First-principles data

Q: What does r²SCAN give for lead niobate (PbNb$_{2}$O$_{6}$) in C2/m, No. 12?
A: The m$_{e}$* is 1.01 m_e.

Task: estimate the r2SCAN+SOC result for Cs$_{2}$ThAu$_{2}$Se$_{4}$ in C2/m, No. 12.
Answer: m$_{e}$* 0.31 m_e

Task: estimate the GGA-PBEsol result for Li$_{2}$SnGeS$_{4}$ in I$\bar{4}$2m, No. 121.
Answer: m$_{e}$* 0.28 m_e

Q: What does GGA-PBEsol give for Na2Al2S3Te in C2?
A: The m$_{e}$* is 0.27 m_e.

Q: What does WC give for Rb$_{2}$AlH$_{5}$ in P4/mmm, No. 123?
A: The m$_{e}$* is 0.48 m_e.

Q: What does LDA give for CsK$_{2}$F$_{3}$ in P$\bar{3}$m1, No. 164?
A: The m$_{e}$* is 0.46 m_e.

Task: estimate the r2SCAN-L result for B2NP in I-42d (remark: doubtful).
Answer: m$_{e}$* 0.37 m_e

Task: estimate the r²SCAN result for Sn$_{3}$Pb$_{5}$O$_{12}$ in P1, No. 1.
Answer: m$_{e}$* 2.08 m_e

Task: estimate the PBEsol+D3(BJ) result for LuCdPO in R$\bar{3}$m, No. 166.
Answer: m$_{e}$* 0.24 m_e

Task: estimate the PBEsol+SOC result for cubic perovskite BaSiO3 in Pm-3m.
Answer: m$_{e}$* 0.24 m_e

Task: estimate the r2SCAN+D3(BJ)-ATM result for Na$_{2}$ScSbTe$_{4}$ in P2/m, No. 10.
Answer: m$_{e}$* 0.21 m_e

Q: What does LDA give for KHI$_{2}$ in R$\bar{3}$m, No. 166?
A: The m$_{e}$* is 0.39 m_e.

Q: What does r²SCAN give for InAl3Ga3P4Sb3 in Cm?
A: The m$_{e}$* is 0.36 m_e.

Q: What does r²SCAN give for yttrium orthotantalate (YTaO$_{4}$) in I4$_{1}$/amd, No. 141?
A: The m$_{e}$* is 0.63 m_e.

Q: What does r²SCAN give for magnesium germanium nitride (MgGeN$_{2}$) in R$\bar{3}$m, No. 166?
A: The m$_{e}$* is 0.41 m_e.

Q: What does r²SCAN give for RbNaPtF$_{6}$ in P312, No. 149 (remark: doubtful)?
A: The m$_{e}$* is 6.77 m_e.

Task: estimate the GGA-PBEsol result for Li$_{4}$AgNI$_{2}$ in Immm, No. 71.
Answer: m$_{e}$* 0.27 m_e

Task: estimate the GLLB-SC result for MgZnCdSnSe4 in I-4 (remark: doubtful).
Answer: m$_{e}$* 0.71 m_e

Task: estimate the GGA-PBEsol result for AuGaSe$_{2}$O$_{8}$ in C2/m, No. 12 (remark: doubtful: two programs disagree under PBEsol).
Answer: m$_{e}$* 0.73 m_e

Q: What does SG4 give for Cd4PbS4Se in R3m?
A: The m$_{e}$* is 0.22 m_e.

Q: What does LDA give for Ge4SSeTe2 in Pm?
A: The m$_{e}$* is 0.16 m_e.

Task: estimate the HLE17 result for BeZn3STe3 in R3m.
Answer: m$_{e}$* 0.25 m_e

Q: What does r²SCAN give for Y2Si2CN6 in Immm (remark: doubtful)?
A: The m$_{e}$* is 0.99 m_e.

Q: What does r²SCAN give for MgBeSi$_{2}$As$_{4}$ in I$\bar{4}$, No. 82?
A: The m$_{e}$* is 0.38 m_e.

Task: estimate the r²SCAN result for Al$_{2}$S$_{2}$Te in I4$_{1}$md, No. 109.
Answer: m$_{e}$* 0.52 m_e

Q: What does HSE give for Cd$_{3}$Pb$_{2}$STe$_{4}$ in R3m, No. 160?
A: The m$_{e}$* is 0.45 m_e.

Task: estimate the r²SCAN result for Cs$_{3}$RbTeHI in I4mm, No. 107.
Answer: m$_{e}$* 0.39 m_e

Task: estimate the r²SCAN result for PbZnSeTe in Cc, No. 9 (remark: doubtful: this method may have relaxed the cell to another structure than the given one).
Answer: m$_{e}$* 0.31 m_e

Task: estimate the r2SCAN+rVV10 result for gallium orthoniobate (GaNbO$_{4}$) in Pnc2, No. 30 (remark: doubtful).
Answer: m$_{e}$* 2.85 m_e

Task: estimate the GGA-PBEsol result for MgHfIrGa in F$\bar{4}$3m, No. 216.
Answer: m$_{e}$* 1.41 m_e

Task: estimate the TASK result for CaOsRuO6 in P312 (remark: doubtful).
Answer: m$_{e}$* 3.93 m_e

Q: What does rMS-RPBEl give for Rb$_{2}$PdAsP in P2$_{1}$/m, No. 11?
A: The m$_{e}$* is 0.99 m_e.